{"compound": "wurtzite Al0.67Sc0.33N(0001) capacitor with short-circuited Mo(110) electrodes", "system": "8 cation planes thick, ordered alloy with zigzag chains of the rarer cation, bcc Mo strained to fit the film, abrupt single-domain model, with 1 N removed and 1 O added for each outermost cation at its top interface, polarized away from the top interface", "method": "LDA on r2SCAN+rVV10 geometries", "remark": "not checked against measurements; includes any change in the interface's reconstruction", "change in total energy upon N replacement at the stoichiometric interface, relative to N2 and O2 at 0 K, uncorrected [eV per N replaced]": -2.22}
{"compound": "wurtzite Al0.67Sc0.33N(0001) capacitor with short-circuited Pt(111) electrodes", "system": "8 cation planes thick, ordered alloy with zigzag chains of the rarer cation, fcc Pt strained to fit the film, abrupt single-domain model, with 1 N removed and 1 O added for each outermost cation at its top interface, polarized away from the top interface", "method": "PBEsol with a finer k-mesh on r2SCAN+rVV10 geometries", "remark": "not checked against measurements; includes any change in the interface's reconstruction", "change in total energy upon N replacement at the stoichiometric interface, relative to N2 and O2 at 0 K, uncorrected [eV per N replaced]": -3.00}